Computed values

Interstitial Ti in Al8SbAs7 [F-43m] (an ordered alloy) was studied in DD-RSH-CAM (remark: a lower state may be missing; this method missed its lab check on levels), where its emission width at 300 K (electron capture at charge +2) equals 0.22 eV. Within binary-encounter-Bethe (BEB) theory on Hartree-Fock orbitals with an ωB97M-V threshold, gaseous Mg(iPr)2 (name: diisopropylmagnesium) (remark: not checked against measurements) is found to have an electron-impact ionization rate coefficient (Maxwellian electrons, kT = 2 eV) of 9.5e-16 m³/s, an electron-impact ionization rate coefficient (Maxwellian electrons, kT = 3 eV) of 5.8e-15 m³/s, an electron-impact ionization rate coefficient (Maxwellian electrons, kT = 5 eV) of 3.2e-14 m³/s and an electron-impact ionization rate coefficient (Maxwellian electrons, kT = 10 eV) of 1.5e-13 m³/s. An O atom (bonded to 1 In, 1 Ga and 1 Zn at 1.82 to 2.19 Å) in amorphous mixed oxide of indium, gallium and zinc in the atomic proportions 2:1:3 (defect-free, quenched sample 4) was studied in HSE06 on r2SCAN geometries (remark: such values missed their lab check; a learned potential made the glass; the sign means little, as η is near 1), where its quadrupole coupling C_Q of ¹⁷O equals -5.37 MHz. [WO(C2HO4)(C2O4)2(H2O)]− in water (pentagonal bipyramidal, singlet, ligand bound by 5 carboxyl O, protonated at carboxyl O; ligand, in any protonation state: oxalate) was studied in B3LYP-D4/C-PCM with no outer waters, where its O-H bond length of the most positive H equals 0.976 Å, its zero-point energy equals 316.6 kJ/mol and its coordination number of W equals 7. A freestanding 0.43-nm-thick (111)-oriented thin film of OsAl [Pm-3m] (5 atomic layers, both faces Al-terminated, 300 K, current along [10-1]) was studied in PBEsol on rescaled r2SCAN geometries (remark: not checked against measurements; functionals differ widely on its moments), where its ballistic conductance per width (Fermi level shifted by -0.2 eV) equals 6.76 G₀/nm, its ballistic conductance per width (Fermi level shifted by -0.1 eV) equals 6.46 G₀/nm, its ballistic conductance per width (Fermi level shifted by +0.1 eV) equals 5.37 G₀/nm and its ballistic conductance per width (Fermi level shifted by +0.2 eV) equals 4.87 G₀/nm. the reaction Ru(Me-amd)2(CO)2* → Ru(Me-amd)(CO)2* + Me-amd* on Ru(10-15) precovered with 11.8 H per nm² (1.69 nm² cell, Me-amd: N,N'-dimethylacetamidinate) was studied in optB88-vdW//rev-vdW-DF2 (remark: the same calculation in rev-vdW-DF2 missed its lab check on clean surfaces' barriers; the barrier may be far too high, as the path may not begin at the reactant's lowest pose; the saddle has no imaginary mode on a rigid slab; any barrier to entering the layer is left out), where its energy of the transition state relative to the gas-phase reactant equals -3.38 eV. Within PBEsol on rescaled r2SCAN geometries, a freestanding 3.96-nm-thick (010)-oriented thin film of zirconium disilicide (ZrSi2) [Cmcm] (26 atomic layers, both faces Si-terminated and cut 2.14 Å above the next Zr layer) (remark: this method missed its lab check on elements' work functions) is found to have a work function of 5.30 eV. ZnTe (F-43m) with Sb on 1.56% of the Te sites (2.8×10²⁰ cm⁻³) (periodic array of neutral dopants, at the undoped r2SCAN+rVV10 lattice, no spin-orbit coupling) was studied in r²SCAN (remark: not checked against measurements), where its spectral weight kept by the unfolded band (at the Fermi surface) equals 70 %, its share of the band on Sb (at the Fermi surface) equals 13 % and its share of the band on the replaced atom before doping (at the Fermi surface) equals 1.3 %. Within HSE06, tetragonal (P42/nmc) ZrO2 with Tm on 6.25% of the cation sites and compensating vacancies on 1.56% of the O sites (stress-free, one quasi-random Zr30Tm2O63 cell) (remark: not checked against measurements) is found to have a mean optical permittivity of 4.68. 1/2⟨110⟩ edge dislocation with an Cl interstitial in elemental silver (Ag) [Fm-3m] (Burgers vector 1/2⟨110⟩, line along ⟨112⟩, glide plane (111), one defect per 9.9 Å of line) was studied in RPBE on PBEsol geometries (remark: the same calculation in r2SCAN missed its lab check), where its binding energy to the dislocation (positive if they attract) equals 1.34 eV. An N atom (in C10H24N3W; bonded to 2 C and W, and to Ti of the surface) of the adsorbed product of the step W(NtBu)2(NMe2)2 → W(NtBu)2(NMe2)* + NMe2* on clean (100) surface of TiN (coverage 0.86 per nm²) was studied in PBEsol ΔSCF on r2SCAN+rVV10 geometries (remark: its lab check passed, but had no case like this; the product may have lower forms), where its core-level N 1s binding energy (from the Fermi level, calibrated to one measured line) equals 399.33 eV and its core-level N 1s binding-energy shift (relative to the substrate's own line) equals 1.90 eV. The recoil ejection of Br from the surface of initially bare Al(111), then modified (added Br: 4.8 per nm²) (kick along the outward normal to the Br atom, which has 1 Br-Al bond to the surface and is outermost, 0.83 nm² cell at 0 K) was studied in PBEsol on r2SCAN geometries (remark: the same calculation in r2SCAN missed its lab check on differences between elements' cohesive energies), where its frozen-atom removal energy (to take neutral Br far away with every atom frozen) equals 4.01 eV. Hf incorporated on the Ge sublattice (Hf_Ge) in α-germanium monoselenide [Pnma] was studied in DD-RSH-CAM (remark: spin-orbit coupling matters here, and is left out; a less sure level; less sure for a partly filled d or f shell), where its transition level below conduction band (+1/0) equals 0.19 eV. Within r2SCAN on HSE06 geometries, P on Si's site next to Sc on Si's site in 4H-SiC [P63mc] (4H polytype, charge +1, spin 1/2, on the quasi-cubic site of Si and the quasi-cubic site of Si, about C1 symmetry, nucleus: Si with 4 C at 1.86 to 1.88 Å, 1.86 Å from the atom with the most spin) (remark: the isotropic part lacks core polarization) is found to have an isotropic ²⁹Si hyperfine coupling a of 23.8 MHz and an axial ²⁹Si hyperfine coupling b (A∥ = a + 2b) of -1.16 MHz. Within r2SCAN+rVV10, Ba-site co-substituted BaZrO3 perovskite (1 La + 1 Li, 8-f.u. cell) (lowest arrangement found, stress-free, space group Pm) (remark: not checked against measurements) is found to have a share of O in the valence band edge of 0.98, a share of Zr in the conduction band edge of 0.85, a share of O in the conduction band edge of 0.07 and a share of Ba in the conduction band edge of 0.05. Within rev-vdW-DF2, a 6-atom Ru cluster on hydroxylated monoclinic HfO2(-111), with 2.3 terminal OH and 2.3 bridging OH per nm² (lowest form found, unreacted with the surface) (remark: the same calculation in r2SCAN+rVV10 missed its lab check; rests on an intact structure that is metastable against reacting with the surface) is found to have an energy per atom relative to the bulk metal of 2.42 eV, a binding energy per atom against free atoms (positive if bound) of 4.74 eV, an energy to split into adsorbed clusters of 4 and 2 atoms of 4.53 eV and an energy to split into adsorbed clusters of 3 and 3 atoms of 5.79 eV. Within PBEsol, an O interstitial defect adjacent to the Zr vacancy (O_i–V_Zr) in ZrAl [Cmcm] (remark: not checked against measurements; a lower pair with a displaced host atom isn't counted; only metastable, as the same atoms are lower as a pair) is found to have a formation energy relative to that of O's most stable site (extreme Zr-rich limit, where a native defect costs no energy) of 3.55 eV, a formation energy relative to that of O's most stable site (extreme Al-rich limit, where a native defect costs no energy) of 2.41 eV and a formation energy relative to that of O's most stable site (chemical potentials midway between their two extremes) of 2.98 eV. Within a mean-field microkinetic model on rev-vdW-DF2 (worse than guessing on published processes), two-step thermal ALD of Mo on Mo(110), with a Mo(C6H6)(CO)3 dose followed by a 1,3-cyclohexadiene dose (doses: 10 Pa for 2 s then 100 Pa for 10 s, with 5 s purges, chd: 1,3-cyclohexadiene) (remark: this model missed its lab check; the model has no sink for the precursor's carbon, so any that stays limits growth; no growth of Mo, with solid C favoured; that may be false, as this functional puts deposition too far uphill) is found to have a net Mo growth per cycle (200 °C) of 0.0089 atoms/nm² and a net Mo growth per cycle (300 °C) of 0.017 atoms/nm². a Si vacancy near the interface of SiO2 on Si0.75Ge0.25(110) strained to Si (2.9 Å into the Si0.75Ge0.25 from interface 1) was studied in r²SCAN (remark: one site in one model; includes a wider rearrangement of the stack; its rebonding leaves an atom further out short of a bond; the same calculation in HSE06 missed its lab check), where its transition level above valence band of Si0.75Ge0.25 (0/-2) equals 0.50 eV. the elementary step AlCl4* → AlCl3* + Cl* on the Al/Cu-terminated η2-CuAl(001) surface, with cell axes ordered b < c < a was studied in harmonic transition-state theory on rev-vdW-DF2 (remark: this method missed its lab check on barriers), where its log10 of the forward rate constant in s⁻¹ (200 °C) equals 12.3, its log10 of the forward rate constant in s⁻¹ (300 °C) equals 12.4, its log10 of the forward rate constant in s⁻¹ (400 °C) equals 12.4 and its log10 of the backward rate constant in s⁻¹ (300 °C, per site at unit coverages) equals 9.0. an isolated Ta adatom on Cu(111) under 3% biaxial tensile strain was studied in RPBE (remark: the same calculation in r2SCAN+rVV10 missed its lab check on metal adatoms), where its adsorption energy from the free atom (negative if bound) equals -3.327 eV. B incorporated on the O sublattice (B_O) in sinoite (disilicon dinitride oxide) was studied in r²SCAN (remark: the spin is unsure), where its unpaired electrons (charge -3) equals 0.0. Within RPBE//r2SCAN+rVV10, the reaction O-Si(SiCl3)Cl2* + H2O2 → O-Si(SiCl3)Cl(OOH)* + HCl (co-reactant's ligand exchange; following O-H* + Si2Cl6 → O-Si(SiCl3)Cl2* + HCl; the grafted Si is bonded to one O of the surface; SiCl3 = trichlorosilyl) on low-cristobalite SiO2(101) carrying 4.9 single (Q³) SiOH groups per 100 Å² (1.63 nm² cell) (remark: not checked against measurements) is found to have an adsorption energy before reaction (negative if bound) of 0.03 eV, a reaction energy (from the separated reactants to the separated products) of 0.03 eV, a reaction energy (from the separated reactants to the separated products, at the best site found) of -0.16 eV, a reaction energy (from the separated reactants to the adsorbed products, before desorption) of 0.01 eV and a desorption energy of the gaseous product of 0.02 eV. Within r2SCAN on r2SCAN+rVV10 geometries, an O atom (bonded to H and C; donating an H bond to O) of intact adsorbed hexafluoroacetylacetone (enol) on bare Ge(100) in the p(2×2) buckled-dimer reconstruction (coverage 0.78 per nm²) is found to have a Bader charge of O (ground state) of -1.16 e, a Bader charge of O (with the core hole, counting its charge) of -0.71 e and an adsorbate's gain of Bader electrons with the core hole (which overstates the charge transfer) of 0.32.